DFT results

HSE06@PBE predicts that InGaAl₂N₄ (Cm, No. 8) (+2.4% uniaxial strain along [010]) has a calculated bandgap energy of 3.0 eV.
LDA gives CaZrO2I2 (P4mm) (at 2 GPa) (remark: doubtful) an orientationally averaged effective hole mass (harmonic average) of 0.651 m_e.
PBE predicts that RhCu₂Al (P2/m, No. 10) (on the lattice of NiCu2Al) has a mean distance to the closest neighbouring atom of 2.519 Å and a Rh-site bond length averaged over the 12 nearest neighbours of 2.591 Å.
rev-vdW-DF2 predicts that ZrSiGe₂ (P3m1, No. 156) has a near-Fermi-level density of states (DOS, window half-width ≈ 0.2 eV) of 0.452 states/eV per atom and an avg. Fermi velocity v_F of 2.085 10⁵ m/s.